When Ir1 Ni1 Ru2 Si8 (R3m, no. 160) is calculated with DFT (PBE), the lattice constant a is 3.887 Å, the lattice constant c is 40.87 Å, the density is 6.312 g/cm³, the mean distance to the nearest neighbour is 2.412 Å, the shortest distance from Ir to its first shell of neighbours is 2.414 Å and the longest distance from Ir to its first shell of neighbours is 2.539 Å.
We ran DFT (PBE) on Ba1 O6 Sr1 Ti2 (Fm-3m, no. 225) and found that its lattice constant a is 7.969 Å, its density is 5.468 g/cm³, its mean distance to the nearest neighbour is 2.157 Å, its shortest distance from Sr to its first shell of neighbours is 2.818 Å and its longest distance from Sr to its first shell of neighbours is 2.818 Å.
When F4 Hg1 Mg1 (Cmmm, no. 65) (-0.8% isotropic strain within the (100) plane) is calculated with DFT (PBE), the lattice constant a is 7.229 Å, the lattice constant b is 7.213 Å, the lattice constant c is 3.274 Å, the density is 5.854 g/cm³, the mean distance to the nearest neighbour is 2.061 Å and the shortest distance from Mg to its first shell of neighbours is 1.973 Å.
We ran DFT (PBE) on LiInF4 (R-3m) (at 2.5 GPa) and found that its lattice constant a is 3.819 Å, its lattice constant c is 16.68 Å, its density is 4.676 g/cm³, its mean distance to the nearest neighbour is 2.109 Å and its mean distance from the In site to its 8 nearest neighbours is 2.221 Å.
We ran DFT (PBEsol) on K5CuSe3 (P-62m) and found that its lattice constant a is 8.640 Å, its lattice constant c is 4.837 Å, its density is 2.634 g/cm³, its mean distance to the nearest neighbour is 2.861 Å, its shortest distance from Se to its first shell of neighbours is 2.392 Å and its longest distance from Se to its first shell of neighbours is 2.392 Å.
We ran DFT (PBEsol) on wurtzite InN (P63mc) and found that its lattice constant a is 3.539 Å, its lattice constant c is 5.716 Å, its density is 6.901 g/cm³, its mean distance to the nearest neighbour is 2.157 Å, its shortest distance from N to its first shell of neighbours is 2.157 Å and its longest distance from N to its first shell of neighbours is 2.166 Å. Experimentally, it has a = 3.533, c = 5.693 Å (hexagonal) and a density of 6.89 g/cm³ (hexagonal).
When O6 Sc1 Sr2 V1 (P4/mmm, no. 123) (under an applied pressure of 4 GPa) is calculated with DFT (PBE), the lattice constant a is 3.979 Å, the lattice constant c is 7.847 Å, the density is 4.908 g/cm³, the mean distance to the nearest neighbour is 2.082 Å, the shortest distance from Sr to its first shell of neighbours is 2.752 Å and the longest distance from Sr to its first shell of neighbours is 2.837 Å.
When Ga5AlAs6 (P3m1) (-1.6% uniaxial strain along [1-100]) is calculated with DFT (PBE), the lattice constant a is 4.032 Å, the lattice constant c is 19.99 Å, the density is 4.817 g/cm³, the mean distance to the nearest neighbour is 2.478 Å, the shortest distance from Al to its first shell of neighbours is 2.471 Å and the longest distance from Al to its first shell of neighbours is 2.483 Å.
When Ga1 In1 O4 Zn1 (R3m, no. 160) (uniaxially strained by +1.5% along [1-100]) is calculated with DFT (PBE), the lattice constant a is 3.394 Å, the lattice constant c is 26.04 Å, the density is 6.085 g/cm³, the mean distance to the nearest neighbour is 2.012 Å, the shortest distance from Zn to its first shell of neighbours is 2.002 Å and the longest distance from Zn to its first shell of neighbours is 2.030 Å. In the lab, Ga1 In1 O4 Zn1 (R-3m) shows a density of 6.1 g/cm³ (single crystal, epitaxial film, X-ray reflectivity).
When Be1 O2 Zn1 (I-42d, no. 122) is calculated with DFT (PBEsol), the lattice constant a is 4.257 Å, the lattice constant c is 7.947 Å, the density is 4.908 g/cm³ and the mean distance to the nearest neighbour is 1.738 Å.
When 8H-SiC (uniaxially strained by -0.5% along [1-100]) is calculated with DFT (PBE), the lattice constant a is 3.084 Å, the lattice constant c is 20.25 Å, the density is 3.183 g/cm³, the mean distance to the nearest neighbour is 1.890 Å, the shortest distance from C to its first shell of neighbours is 1.889 Å and the longest distance from C to its first shell of neighbours is 1.903 Å. Measurements on unstrained SiC (6H, P63mc) find a density of 3.21 g/cm³ (calculated from cell, X-ray). Measurements on unstrained SiC (8H1 (ccch stacking), P63mc) find a = 3.079, c = 20.147 Å.
When As1 F1 Mo1 (R3m, no. 160) is calculated with PBE+D3(BJ), the lattice constant a is 3.031 Å, the lattice constant c is 18.05 Å, the density is 6.586 g/cm³, the mean distance to the nearest neighbour is 2.306 Å, the shortest distance from As to its first shell of neighbours is 2.533 Å and the longest distance from As to its first shell of neighbours is 2.533 Å.